formula & case & functional & remark & result \\
\hline
AlMe2Cl adsorbed on hydroxylated monoclinic HfO2(-111), with 2.3 terminal OH and 2.3 bridging OH per nm² & coverage 0.76 per nm², intact & r2SCAN+rVV10 & - & energy cost of deforming the surface to its adsorbed geometry 1.06 eV; distortion energy of the adsorbate, E_dist,ads 0.76 eV; interaction energy between the deformed adsorbate and the deformed surface -4.27 eV; nonlocal dispersion contribution to the adsorption energy -0.41 eV \\
amorphous InGaZnO4 of low density (5.24 g/cm³) & O atom (bonded to 1 In and 2 Ga at 1.86 to 2.12 Å), defect-free, quenched sample 5 & DFT (r2SCAN) & such values missed their lab check; a learned potential made the glass & ¹⁷O QCC (C_Q) 5.44 MHz; quadrupole asymmetry parameter η 0.18 \\
GaN & complex formed by Mn substituting for Ga and a Ga vacancy, net spin 5 μB at charge 0 and 4 μB at charge -1 & HISS & the spin is unsure; such values missed their lab check & 0 K emission peak width (FWHM) for capture of a CBM electron by the 0 charge state 0.44 eV; free-to-bound emission linewidth at 0 K (hole capture in charge state -1) 0.42 eV \\
hydroxylated α-Al₂O₃(0001) surface with 15.3 bridging OH groups per nm² & Ti atom (bonded to 4 Br, and to 3 O of the surface) of intact adsorbed TiBr4, coverage 0.73 per nm² & HSE06 ΔSCF on r2SCAN+rVV10 geometries & its lab check passed, but had no case like this; its calibration, in a metal, may not carry over; less sure, as electrons probably drifted into a level that the hole pulls down; less sure for a transition metal in a compound & Ti 2p3/2 core-level binding energy (CLBE, from the surface's pre-adsorption vacuum level, aligned to one measured peak) 461.90 eV \\
diffusion of the Si self-interstitial along the (131) twin boundary in C54 TiSi2 & with a the shortest axis and c the longest & DFT (PBEsol) & not checked against measurements & migration barrier Em, [10-1] direction 0.51 eV; Ea for in-plane migration perpendicular to [10-1] 0.51 eV; lowest activation energy for migration along the boundary minus that in the bulk 0.41 eV; migration barrier in the easiest direction minus the bulk's, plus the segregation energy 0.17 eV \\
β-Si₃N₄ (0001) surface without adsorbates & surface N atom (bonded to 2 Si, and to Al of the adsorbate; 0.4 Å below the adsorbate-free surface's top heavy atom; one of 3 alike) beside reacted AlCl3 (split into Al (on N) and 3 × Cl (on Si)), coverage 0.67 per nm² & r2SCAN+rVV10 & the surface is metastable, as it has a lower form; other products may be lower & minimum N–Si bond length 1.70 Å; distance from N to its farthest bonded Si neighbor 1.73 Å; distance from surface N to the bonded Al atom of the adsorbate 1.91 Å \\
second intermediate in the aqueous cleavage of the Ge-H bond of Ge(SiH3)2(OH)-H (a cluster model of SiGe) by OH⁻ & 3 further explicit waters, etchant at 1 mol/L, associative path; at this point: with the bond broken and a new group on the center & ωB97M-V/SMD//B3LYP-D4 & - & q_IAO(central Ge) 0.82 e; q_IAO(leaving H) -0.61 e \\
F⁻-induced scission of the Ge-H bond of GeH(GeH₃)₂-H (a Ge model cluster) in water & 4 further explicit waters, etchant at 1 mol/L, direct path with no adduct & ωB97M-V/C-PCM//B3LYP-D4 & this method missed its lab check; ωB97M-V's barriers for Ge and SiGe are far above those from measured etch rates & Gibbs energy of activation at 25 °C taken as the largest increase from the reactants or any preceding minimum 169.5 kJ mol⁻¹; log10 of the Eyring rate constant per bond (s⁻¹) at 25 °C and 1 M etchant -16.9 \\